First-principles data

RbHf2Cl9 (#13) was studied in r²SCAN+rVV10, where its mean Bader charge (Rb) equals 0.90 e, its mean Bader charge (Hf) equals 2.46 e and its mean Bader charge (Cl) equals -0.65 e. Sn4SiS6 (#9) was studied in r²SCAN+rVV10, where its mean Bader basin volume (Sn) equals 26.8 Å³, its mean Bader basin volume (Si) equals 5.6 Å³ and its mean Bader basin volume (S) equals 30.8 Å³. Within GW (G0W0 from HSE06), Ag2HgGeSe2S2 (#42) is found to have a calculated least direct gap of 1.09 eV, a quasiparticle weight at valence top of 0.76, a quasiparticle weight at conduction bottom of 0.79, a calculated band gap with spin-orbit coupling of 1.08 eV and a calculated least direct gap with spin-orbit coupling of 1.08 eV. TmPd2Si2 (#139) was studied in r²SCAN, where its resistivity times mean free path along worst axis equals 14.4 ×10⁻¹⁶ Ω m². Cs4Rb2BiAs (#187) was studied in r²SCAN+rVV10, where its mean Bader basin volume (Cs) equals 45.3 Å³, its mean Bader basin volume (Rb) equals 34.9 Å³, its mean Bader basin volume (Bi) equals 73.2 Å³ and its mean Bader basin volume (As) equals 63.4 Å³. Within r²SCAN, Cr3Pt (Pm-3n) is found to have a states at the Fermi level of 0.59 per eV per atom. The 193Ir Mössbauer parameters of CoRhIr2 (#119) was studied in r²SCAN, where its mean isomer shift against Ir metal equals 0.53 mm/s. Within r²SCAN, Sr8RhSi2O14 (C2) is found to have a field gradient Vzz (Rh) of -12.4 ×10²¹ V/m², a field gradient's asymmetry (Rh) of 0.12, a field gradient Vzz (Si) of -0.49 ×10²¹ V/m² and a field gradient's asymmetry (Si) of 0.48. Within r²SCAN+U, SrCaMn2O6 (#65) is found to have an energy of formation of -2.5 eV per atom. Within r²SCAN, YZrSi (P4/nmm) is found to have a reflectance (450 nm) of 48 %, a reflectance (550 nm) of 50 %, a reflectance (633 nm) of 46 % and a reflectance (650 nm) of 45 %. Y2Au2Zn3 (#12) was studied in r²SCAN (remark: metallic, and in good metals electrons carry most of the heat), where its bulk over shear modulus equals 2.80, its longitudinal sound speed equals 3.87 km/s, its transverse sound speed equals 1.90 km/s, its mean sound speed equals 2.14 km/s, its Debye temperature equals 236 K and its minimum lattice thermal conductivity equals 0.59 W/(m K). Bi12CrO20 (I23) was studied in r²SCAN+U, where its electrons per atom (filled shells, Bi 6s) equals 1.7, its band centre from the valence band top (filled shells, Bi 6s) equals -9.39 eV, its electrons per atom (filled shells, Bi 6p) equals 1.4, its band centre from the valence band top (filled shells, Bi 6p) equals -4.61 eV, its electrons per atom (filled shells, Cr 3d) equals 4.0 and its band centre from the valence band top (filled shells, Cr 3d) equals -3.44 eV. SrMgF4 (#63) was studied in r²SCAN, where its elastic constant (C11) equals 163 GPa, its elastic constant (C12) equals 19.1 GPa, its elastic constant (C13) equals 60.3 GPa, its elastic constant (C22) equals 72.6 GPa, its elastic constant (C23) equals 24.9 GPa and its elastic constant (C33) equals 131 GPa. Y3PdZn3Ge2 (#189) was studied in r²SCAN, where its shear modulus equals 49.6 GPa, its Young's modulus equals 126 GPa, its Poisson ratio equals 0.27, its density equals 6.74 g/cm³, its hydrostatic bulk modulus equals 88.2 GPa and its universal anisotropy index equals 1.2. Within r²SCAN, FeGeOS (#29) is found to have a mean electron mass of 11.00 electron masses. ZrPt5Zn4 (P4/mmm) was studied in r²SCAN, where its colour CIELAB (L*) equals 81, its colour CIELAB (a*) equals 1, its colour CIELAB (b*) equals 9 and its colour CIELAB (C*) equals 9. YAl3C3 (#194) was studied in r²SCAN, where its r2SCAN gap without the coupling equals 0.22 eV. C10H5ClF2N2OS (#2) was studied in HSE, where its calculated least direct gap equals 3.65 eV and its calculated band gap with spin-orbit coupling equals 3.65 eV. Within r²SCAN, Ba5Pb3Cl (C2/m) is found to have a resistivity times mean free path along worst axis of 457 ×10⁻¹⁶ Ω m². La2MgCo (#12) was studied in r²SCAN, where its interband ε2 (3 eV) equals 11 and its interband ε2 (5 eV) equals 4.9. Within r²SCAN+rVV10, RbLaCdSe3 (#63) is found to have an electrons per atom (filled shells, Rb 4p) of 6.0, a band centre from the valence band top (filled shells, Rb 4p) of -10.21 eV, an electrons per atom (filled shells, La 5d) of 1.8, an electrons per atom (filled shells, La 4f) of 0.2, a band centre from the valence band top (filled shells, La 4f) of -0.69 eV and an electrons per atom (filled shells, Cd 4d) of 10. Within r²SCAN, ZrIrPdZn (#216) is found to have a mean Bader basin volume (Zr) of 12.2 Å³, a mean Bader basin volume (Ir) of 22.0 Å³, a mean Bader basin volume (Pd) of 17.8 Å³ and a mean Bader basin volume (Zn) of 12.1 Å³. Within r²SCAN, URh2Ge2 (I4/mmm) is found to have a reflectance (450 nm) of 46 %, a reflectance (550 nm) of 50 %, a reflectance (633 nm) of 54 % and a reflectance (650 nm) of 54 %. Within r²SCAN shifted to the HSE06 gap, CaAg2GeS4 (I222) is found to have a calculated onset above band gap of 1.45 eV, an onset of direct absorption at 10 per μm of 3.42 eV, a direct absorption at 589 nm of 0.21 per μm and an efficiency of an ideal solar cell 0.5 μm thick by direct absorption of 6.6 %.